crystal	symmetry	case	method	B K-edge XANES first-peak cross section (full core hole) [Mb]
Fe5V12B2	Cmmm, #65	element: B, hole: whole	r²SCAN, with a whole hole	2.526